{"formula": "LiKSO4", "sg": "I-4, No. 82", "case": "lattice parameters set to LiAgSO4 values", "xc": "PBEsol", "min. optical phonon freq. at Γ (imag. as negative) [1/cm]": -84.62, "ε∞ (isotropic average)": 2.235, "long-wavelength index of refraction (isotropic average)": 1.495, "optical birefringence (extraordinary minus ordinary)": -0.001, "observed": "unstrained LiKSO4 (II, P63): size of the birefringence 0.0006 (at 546.1 nm); unstrained LiKSO4 (hexagonal, P63): refractive index 1.4723 (at 589 nm, in the basal plane)"}